Calculated properties

Q: What does transition-state theory on RPBE//r2SCAN+rVV10 give for the ligand transfer F* + HfCl4 → Cl* + HfFCl3, which hands Cl to a top Si atom (originally bonded to 3 O and 1 F) on (101) surface of α-cristobalite SiO2 with 4.9 F/nm² (cell area 1.63 nm²) (remark: r2SCAN+rVV10 missed its lab check on barriers; a higher saddle may lie on the way)?
A: The log10 of the rate of crossing the barrier in s⁻¹ (from the gas at 1 Torr, per free site, 150 °C) is -21.3, the log10 of the rate of crossing the barrier in s⁻¹ (from the gas at 1 Torr, per free site, 250 °C) is -17.2 and the log10 of the rate of crossing the barrier in s⁻¹ (from the gas at 1 Torr, per free site, 350 °C) is -14.4.

Q: What does transition-state theory on HSE06-D3(BJ)//r2SCAN+rVV10 with a CCSD(T) cluster correction give for the etch step (*Si)(*SiH)2Si(CH3) + HF(g) → (*Si)(*SiH)SiF(CH3) + *SiH2 (HF breaking the Si-Si chain bond) on Si(110), with one H on each top Si atom (1.25 nm² cell) (remark: r2SCAN+rVV10 missed its lab check on barriers)?
A: The log10 of the rate of crossing the barrier in s⁻¹ (from the gas at 1 Torr, per free site, 25 °C) is -34.6, the log10 of the rate of crossing the barrier in s⁻¹ (from the gas at 1 Torr, per free site, 250 °C) is -18.8, the log10 of the rate of crossing the barrier in s⁻¹ (from the gas at 1 Torr, per free site, 600 °C) is -10.2 and the log10 of the rate constant of crossing the barrier in s⁻¹ (from the adsorbed state, 25 °C) is -27.3.

Q: What does transition-state theory on RPBE//r2SCAN+rVV10 give for the ligand transfer F* + SiBr4 → Br* + SiFBr3, which hands Br to a top Al atom (originally bonded to 3 O and 3 F) on fluorinated (0001)-oriented alpha-phase Al2O3, fluorine areal density 15.3×10¹⁴ cm⁻² (cell area 1.37 nm²) (remark: r2SCAN+rVV10 missed its lab check on barriers; a higher saddle may lie on the way; a surface atom is also pulled from its site)?
A: The log10 of the rate of crossing the barrier in s⁻¹ (from the gas at 1 Torr, per free site, 150 °C) is -31.7, the log10 of the rate of crossing the barrier in s⁻¹ (from the gas at 1 Torr, per free site, 250 °C) is -25.4 and the log10 of the rate of crossing the barrier in s⁻¹ (from the gas at 1 Torr, per free site, 350 °C) is -21.1.

Q: What does transition-state theory on rev-vdW-DF2//r2SCAN+rVV10 give for the reaction N-AlMeCl* + N2H4 → N-AlCl(NHNH2)* + CH4 (co-reactant's ligand exchange; following N-H* + AlMe2Cl → N-AlMeCl* + CH4; the grafted Al is bonded to one N and two NH2 of the surface) on β-Si3N4(0001) with respective NH2 and NH surface densities of 6.0 and 6.0 nm⁻² (simulation cell of area 1.50 nm²) (remark: r2SCAN+rVV10 missed its lab check on barriers)?
A: The log10 of the rate of crossing the barrier in s⁻¹ (from the gas at 1 Torr, per free site, 100 °C) is -9.5, the log10 of the rate of crossing the barrier in s⁻¹ (from the gas at 1 Torr, per free site, 200 °C) is -7.2, the log10 of the rate of crossing the barrier in s⁻¹ (from the gas at 1 Torr, per free site, 300 °C) is -5.7, the log10 of the rate of crossing the barrier in s⁻¹ (from the gas at 1 Torr, per free site, 400 °C) is -4.6, the log10 of the rate constant of crossing the barrier in s⁻¹ (from the adsorbed state, 100 °C) is -5.5 and the log10 of the rate constant of crossing the barrier in s⁻¹ (from the adsorbed state, 200 °C) is -2.0.

Q: What does transition-state theory on rev-vdW-DF2//r2SCAN+rVV10 give for the etch step SF4(g) → F (on 1 Ge) + SF3 (on 1 Ge) (SF4 breaking its S-F bond) on bare Ge(111), with adatoms and rest atoms (2×2) (1.66 nm² cell) (remark: not checked against measurements)?
A: The log10 of the rate of crossing the barrier in s⁻¹ (from the gas at 1 Torr, per free site, 250 °C) is 4.5, the log10 of the rate of crossing the barrier in s⁻¹ (from the gas at 1 Torr, per free site, 600 °C) is 3.4, the log10 of the rate constant of crossing the barrier in s⁻¹ (from the adsorbed state, 25 °C) is 11.5, the log10 of the rate constant of crossing the barrier in s⁻¹ (from the adsorbed state, 250 °C) is 11.8 and the log10 of the rate constant of crossing the barrier in s⁻¹ (from the adsorbed state, 600 °C) is 12.0.

Task: estimate the transition-state theory on rev-vdW-DF2//r2SCAN+rVV10 result for the reaction AsH3(g) → AsH2* + H* (dissociative adsorption; AsH2 goes to the Ga atom and H to the Bi atom) at two bonded surface atoms (bare Ga and bare Bi) on clean (110)-oriented GaAs surface (surface supercell of 1.35 nm²) (remark: r2SCAN+rVV10 missed its lab check on barriers).
Answer: log10 of the rate of crossing the barrier in s⁻¹ (from the gas at 1 Torr, per free site, 400 °C) -0.9, log10 of the rate of crossing the barrier in s⁻¹ (from the gas at 1 Torr, per free site, 550 °C) -0.2, log10 of the rate of crossing the barrier in s⁻¹ (from the gas at 1 Torr, per free site, 700 °C) 0.3, log10 of the rate constant of crossing the barrier in s⁻¹ (from the adsorbed state, 400 °C) 6.3, log10 of the rate constant of crossing the barrier in s⁻¹ (from the adsorbed state, 550 °C) 7.5 and log10 of the rate constant of crossing the barrier in s⁻¹ (from the adsorbed state, 700 °C) 8.3

Task: estimate the transition-state theory on rev-vdW-DF2//r2SCAN+rVV10 result for the ligand transfer Cl* + Hdmae → dmae* + HCl (dmae = 2-dimethylaminoethoxide), which hands dmae to a top Hf atom (originally bonded to 4 O and 3 Cl) on chlorinated m-HfO2(-111) with 9.2 Cl/nm² (cell area 1.31 nm²) (remark: r2SCAN+rVV10 missed its lab check on barriers; a lower path may exist; includes the strain of a crowded layer).
Answer: log10 of the rate of crossing the barrier in s⁻¹ (from the gas at 1 Torr, per free site, 150 °C) -6.1, log10 of the rate of crossing the barrier in s⁻¹ (from the gas at 1 Torr, per free site, 250 °C) -5.0, log10 of the rate of crossing the barrier in s⁻¹ (from the gas at 1 Torr, per free site, 350 °C) -4.2, log10 of the rate constant of crossing the barrier in s⁻¹ (from the adsorbed state, 150 °C) 0.7, log10 of the rate constant of crossing the barrier in s⁻¹ (from the adsorbed state, 250 °C) 3.1 and log10 of the rate constant of crossing the barrier in s⁻¹ (from the adsorbed state, 350 °C) 4.7

Q: What does transition-state theory on r2SCAN+rVV10 give for the etch step (*Ge)(*Si)(*SiH)GeF + HF(g) → (*Ge)(*Si)GeF2 + *SiH2 (HF breaking the Ge-Si dimer bond) on dimerized Si0.5Ge0.5(100)-(2×1) with all dimer atoms singly capped by hydrogen (bond cleavage at the Ge initially bound to F (1.77 Å), Si (2.40 Å), Si (2.46 Å) and Ge (2.44 Å), the broken bond being 2.46 Å long, 1.22 nm² cell) (remark: this method missed its lab check on barriers; one random arrangement of the alloy)?
A: The log10 of the rate of crossing the barrier in s⁻¹ (from the gas at 1 Torr, per free site, 25 °C) is -13.8, the log10 of the rate of crossing the barrier in s⁻¹ (from the gas at 1 Torr, per free site, 250 °C) is -6.5, the log10 of the rate of crossing the barrier in s⁻¹ (from the gas at 1 Torr, per free site, 600 °C) is -2.6, the log10 of the rate constant of crossing the barrier in s⁻¹ (from the adsorbed state, 25 °C) is -13.1, the log10 of the rate constant of crossing the barrier in s⁻¹ (from the adsorbed state, 250 °C) is -2.0 and the log10 of the rate constant of crossing the barrier in s⁻¹ (from the adsorbed state, 600 °C) is 3.9.

Task: estimate the transition-state theory on ωB97M-V//r2SCAN+rVV10 with a CCSD(T) cluster correction result for the reaction H(g) + H* → H2(g) (abstraction by a radical) at a surface C atom on diamond(110):H (surface supercell of 1.07 nm²) (remark: r2SCAN+rVV10 missed its lab check on barriers).
Answer: log10 of the rate of crossing the barrier in s⁻¹ (from the gas at 1 Torr, per free site, 700 °C) 4.3, log10 of the rate of crossing the barrier in s⁻¹ (from the gas at 1 Torr, per free site, 900 °C) 4.5 and log10 of the rate of crossing the barrier in s⁻¹ (from the gas at 1 Torr, per free site, 1100 °C) 4.7

Q: What does transition-state theory on RPBE//r2SCAN+rVV10 give for the reaction AsH3(g) → AsH2* + H* (dissociative adsorption; AsH2 goes to the Ge atom and H to the Sn atom) at the two atoms of one dimer (bare Ge and bare Sn) on otherwise H-covered Ge(001)-2×1 (2.56 nm² cell) (remark: r2SCAN+rVV10 missed its lab check on barriers; a lower path may exist)?
A: The log10 of the rate of crossing the barrier in s⁻¹ (from the gas at 1 Torr, per free site, 300 °C) is -3.2, the log10 of the rate of crossing the barrier in s⁻¹ (from the gas at 1 Torr, per free site, 400 °C) is -2.4, the log10 of the rate of crossing the barrier in s⁻¹ (from the gas at 1 Torr, per free site, 500 °C) is -1.8 and the log10 of the rate constant of crossing the barrier in s⁻¹ (from the adsorbed state, 300 °C) is 5.9.

Task: estimate the transition-state theory on r2SCAN+rVV10 result for the reaction AsH3(g) → AsH2* + H* (dissociative adsorption; AsH2 goes to the Ga atom and H to the As atom) at two bonded surface atoms (bare Ga and bare As) on +1.5% biaxially strained clean GaAs(110) (surface supercell of 1.39 nm²) (remark: this method missed its lab check on barriers).
Answer: log10 of the rate of crossing the barrier in s⁻¹ (from the gas at 1 Torr, per free site, 400 °C) -1.2, log10 of the rate of crossing the barrier in s⁻¹ (from the gas at 1 Torr, per free site, 550 °C) -0.5, log10 of the rate of crossing the barrier in s⁻¹ (from the gas at 1 Torr, per free site, 700 °C) 0.1, log10 of the rate constant of crossing the barrier in s⁻¹ (from the adsorbed state, 400 °C) 4.3, log10 of the rate constant of crossing the barrier in s⁻¹ (from the adsorbed state, 550 °C) 5.8 and log10 of the rate constant of crossing the barrier in s⁻¹ (from the adsorbed state, 700 °C) 6.8

Q: What does transition-state theory on rev-vdW-DF2//r2SCAN+rVV10 give for the etch step *Ga + *OH + HCl(g) → *Ga-Cl + H2O(g) (HCl turning OH into H2O; once the site has reacted with 1 HCl) on clean (010) face of beta-Ga2O3 (in-plane cell area of 1.37 nm²) (remark: not checked against measurements; a barrierless path may exist; the products lie above the transition state; the surface is metastable, as it has a lower form)?
A: The log10 of the rate of crossing the barrier in s⁻¹ (from the gas at 1 Torr, per free site, 25 °C) is 4.2, the log10 of the rate of crossing the barrier in s⁻¹ (from the gas at 1 Torr, per free site, 250 °C) is 3.5, the log10 of the rate of crossing the barrier in s⁻¹ (from the gas at 1 Torr, per free site, 600 °C) is 3.2, the log10 of the rate constant of crossing the barrier in s⁻¹ (from the adsorbed state, 25 °C) is 9.4, the log10 of the rate constant of crossing the barrier in s⁻¹ (from the adsorbed state, 250 °C) is 10.2 and the log10 of the rate constant of crossing the barrier in s⁻¹ (from the adsorbed state, 600 °C) is 10.6.